Simulation summary

In2TeSe [R-3m], P substituting for Se, 1 in 7 by HSE06 hybrid DFT (remark: doubtful: it includes the strain energy of another functional's geometry) → substitution energy E_sub 0.64 eV
zinc-blende lithium bromide, I(Br), 1 out of 27 by MACE-MPA-0 (machine-learned potential) → substitution energy E_sub 0.71 eV
Ba2RuIrGa6 [Fm-3m, cubic], Au(Ru), 1 out of 4 by DFT (PBEsol) (remark: doubtful) → substitution energy E_sub 0.69 eV
La2NiGeO6 [C2/m, monoclinic], Si(Ge), 1 out of 4 by HSE06 hybrid DFT (remark: not the ground state; doubtful: it includes the strain energy of another functional's geometry) → substitution energy E_sub -3.09 eV
RbTl2InBr4 [P2/m, monoclinic], Hg(Tl) (site 1 of 2), 1 out of 8 by r2SCAN meta-GGA (remark: doubtful: a missing or small moment may come from starting with too little spin, or none) → substitution energy E_sub 1.58 eV
Pb4SnS2Se3 [R3m, rhombohedral], Cl(Se) (site 3 of 3), 1 out of 12 by r2SCAN+SOC (remark: doubtful: it includes the strain energy of another functional's geometry) → substitution energy E_sub -0.48 eV
β-aluminum titanate, Pd(Ti), 1 out of 6 by DFT (PBEsol) → substitution energy E_sub 9.11 eV
terbium hexaboride (TbB6) [Pm-3m, cubic], La(Tb), 1 out of 4 by r2SCAN meta-GGA (remark: doubtful: the cells may be in different spin or electronic states, so their differences needn't come from the stated change) → substitution energy E_sub -1.42 eV
CuGa5 [I4/mcm, tetragonal], Ni(Cu), 1 out of 4 by SevenNet-l3i5 (machine-learned potential) → substitution energy E_sub -0.76 eV
digallium pentatelluride (Ga2Te5) [I4/m, tetragonal], Ge(Te) (4-fold site), 1 out of 20 by DFT (PBEsol) → substitution energy E_sub 0.44 eV
Mg7Sb [Fm-3m, cubic], Li(Mg) (next to 12 Mg), 1 out of 28 by DFT (PBEsol) → substitution energy E_sub 0.06 eV
rock-salt lead selenide, Ca(Pb), 1 out of 16 by HSE06 hybrid DFT → substitution energy E_sub -3.10 eV
MgLa3Pt2AuIn2 [Amm2, orthorhombic], Ag(In), 1 out of 8 by HSE06 hybrid DFT → substitution energy E_sub 0.61 eV
Hf2TaMoSi2 [Pmc2_1, orthorhombic], Nb(Ta), 1 out of 4 by MS-B86bl (remark: doubtful: it includes the strain energy of another functional's geometry) → substitution energy E_sub -0.06 eV
In7AsSb6 [I-4m2, tetragonal], Cd(In) (site 2 of 4), 1 out of 14 by DFT (PBEsol) → substitution energy E_sub 0.47 eV
RhZnSb [F-43m, cubic], Si(Sb), 1 out of 8 by DFT (PBEsol) → substitution energy E_sub 0.05 eV
MgZn3Sn2O8 [C2/m, monoclinic], F(O) (next to 1 Mg, 2 Sn and 1 Zn), 1 out of 16 by BEEF-vdW (remark: doubtful: it includes the strain energy of another functional's geometry) → substitution energy E_sub 0.27 eV
Na2SrO2 [P-3m1, trigonal], La(Sr), 1 out of 6 by PBEsol+D3(BJ) (remark: doubtful: it includes the strain energy of another functional's geometry) → substitution energy E_sub 0.24 eV
Ta2VO6 [P42/mnm], Ti substituting for Ta, 1 in 8 by r2SCAN meta-GGA (remark: not the ground state) → substitution energy E_sub -1.03 eV
hexagonal Ni3Sn, Rh(Ni), 1 out of 18 by MACE-MPA-0 (machine-learned potential) → substitution energy E_sub -0.10 eV
Sr2RhPtN [P4/mmm], C substituting for N, 1 in 6 by r2SCAN+SOC → substitution energy E_sub 1.74 eV
In2Ga4As3Sb3 [P31m, trigonal], S(As), 1 out of 9 by SCAN+rVV10 (remark: doubtful: it includes the strain energy of another functional's geometry) → substitution energy E_sub -0.06 eV
Cd5HgSe6 [R3, rhombohedral], P(Se) (site 3 of 4), 1 out of 12 by HSE06 hybrid DFT (remark: doubtful: it includes the strain energy of another functional's geometry) → substitution energy E_sub 2.62 eV
Ba2IrPt3Ge4 [P-4m2, tetragonal], Cs(Ba), 1 out of 8 by r2SCAN meta-GGA → substitution energy E_sub 2.82 eV